First-principles data

According to GW (G₀W₀@PBEsol), wurtzite BeO has a calculated minimum vertical band gap of 10.38 eV. Experimentally, it has a band gap of 10.5 eV.